{"compound": "Ba6Gd2W3O18", "space_group": "R-3m", "method": "r2SCAN", "⟨q_Bader⟩(Ba) [e]": 1.61, "⟨q_Bader⟩(Gd) [e]": 2.11, "⟨q_Bader⟩(W) [e]": 3.12, "⟨q_Bader⟩(O) [e]": -1.29}
{"compound": "CaNbVIr2", "space_group": "No. 119", "method": "r2SCAN", "⟨q_Bader⟩(Ca) [e]": 1.41, "⟨q_Bader⟩(Nb) [e]": 1.20, "⟨q_Bader⟩(V) [e]": 1.09, "⟨q_Bader⟩(Ir) [e]": -1.85}
{"compound": "NdPdScTe3", "space_group": "No. 11", "method": "r2SCAN+rVV10", "⟨q_Bader⟩(Nd) [e]": 1.68, "⟨q_Bader⟩(Pd) [e]": -0.42, "⟨q_Bader⟩(Sc) [e]": 1.65, "⟨q_Bader⟩(Te) [e]": -0.97}
{"compound": "Hf2TaNbGe2", "space_group": "Immm", "method": "r2SCAN", "⟨q_Bader⟩(Hf) [e]": 1.39, "⟨q_Bader⟩(Ta) [e]": 0.34, "⟨q_Bader⟩(Nb) [e]": 0.38, "⟨q_Bader⟩(Ge) [e]": -1.76}
{"compound": "Sc2CuAl8", "space_group": "No. 123", "method": "r2SCAN", "⟨q_Bader⟩(Sc) [e]": 1.27, "⟨q_Bader⟩(Cu) [e]": -2.91, "⟨q_Bader⟩(Al) [e]": 0.05}
{"compound": "Pd5CuAl6", "space_group": "No. 65", "method": "r2SCAN", "⟨q_Bader⟩(Pd) [e]": -1.92, "⟨q_Bader⟩(Cu) [e]": -1.00, "⟨q_Bader⟩(Al) [e]": 1.77}
{"compound": "YPd2Sn", "space_group": "No. 194", "method": "r2SCAN", "⟨q_Bader⟩(Y) [e]": 1.79, "⟨q_Bader⟩(Pd) [e]": -0.98, "⟨q_Bader⟩(Sn) [e]": 0.16}
{"compound": "La2Pd4ZnSn3", "space_group": "No. 115", "method": "r2SCAN", "⟨q_Bader⟩(La) [e]": 1.61, "⟨q_Bader⟩(Pd) [e]": -0.92, "⟨q_Bader⟩(Zn) [e]": 0.18, "⟨q_Bader⟩(Sn) [e]": 0.10}
{"compound": "Sr4LaO(BO3)3", "space_group": "No. 8", "method": "r2SCAN", "⟨q_Bader⟩(Sr) [e]": 1.64, "⟨q_Bader⟩(La) [e]": 2.18, "⟨q_Bader⟩(B) [e]": 2.39, "⟨q_Bader⟩(O) [e]": -1.59}
{"compound": "La3Pd3Au", "space_group": "No. 12", "method": "r2SCAN", "⟨q_Bader⟩(La) [e]": 1.46, "⟨q_Bader⟩(Pd) [e]": -1.13, "⟨q_Bader⟩(Au) [e]": -0.99}
{"compound": "Ca2ScTaO6", "space_group": "P21/m", "method": "r2SCAN", "⟨q_Bader⟩(Ca) [e]": 1.60, "⟨q_Bader⟩(Sc) [e]": 2.10, "⟨q_Bader⟩(Ta) [e]": 2.99, "⟨q_Bader⟩(O) [e]": -1.38}
{"compound": "C10H8F6N8O", "space_group": "No. 9", "method": "r2SCAN+rVV10", "⟨q_Bader⟩(C) [e]": 1.12, "⟨q_Bader⟩(H) [e]": 0.30, "⟨q_Bader⟩(O) [e]": -1.24, "⟨q_Bader⟩(N) [e]": -1.05, "⟨q_Bader⟩(F) [e]": -0.67}
{"compound": "Co7Ge4", "space_group": "No. 187", "method": "r2SCAN", "⟨q_Bader⟩(Co) [e]": -0.03, "⟨q_Bader⟩(Ge) [e]": 0.05}
{"compound": "Hf6MnPt2", "space_group": "No. 38", "method": "r2SCAN", "⟨q_Bader⟩(Hf) [e]": 1.10, "⟨q_Bader⟩(Mn) [e]": -1.97, "⟨q_Bader⟩(Pt) [e]": -2.33}
{"compound": "Ta3Nb2Mo", "space_group": "P21/m", "method": "r2SCAN", "⟨q_Bader⟩(Ta) [e]": 0.13, "⟨q_Bader⟩(Nb) [e]": 0.13, "⟨q_Bader⟩(Mo) [e]": -0.65}
{"compound": "SrCa2PdPt6B2", "space_group": "No. 166", "method": "r2SCAN", "⟨q_Bader⟩(Sr) [e]": 1.40, "⟨q_Bader⟩(Ca) [e]": 1.41, "⟨q_Bader⟩(Pd) [e]": -0.50, "⟨q_Bader⟩(Pt) [e]": -0.73, "⟨q_Bader⟩(B) [e]": 0.32}